Formula; Space group; Functional; Remark; ΔHf [eV/atom]
orthorhombic Ni5Ge; #67; DFT-HSE06; doubtful: it includes the strain energy of another functional's geometry; -0.18